Calculated properties

We ran HSE06 on a (100) film of LaPtAuAl2 (about 9 Å thick (on the ordered crystal's own axes), with Mg for the outermost Al) and found that its density of states within about 0.2 eV of the Fermi level is 0.471 states/eV per atom.

We ran WC on Nb4Pt in Fmmm and found that its density of states within about 0.2 eV of the Fermi level is 1.065 states/eV per atom.

When tetragonal Pt-Cu compound Pt₄Cu (101) in I4/m (9.8 Å film) is calculated with PBEsol, the density of states within about 0.2 eV of the Fermi level is 1.473 states/eV per atom.

We ran r2SCAN+SOC on tetragonal Nb-Sn compound NbSn₂ (100) in I4/mmm (5.4 Å film) and found that its density of states within about 0.2 eV of the Fermi level is 0.649 states/eV per atom.